Computed values

With DFT (r2SCAN), we obtain for a Mn$_{4}$GeP(001) slab (space group #62) a work function of 4.23 eV. With DFT (r2SCAN), we obtain for a Rh$_{4}$Ga$_{2}$Al$_{3}$(103) slab (space group #139) a work function of 4.15 eV.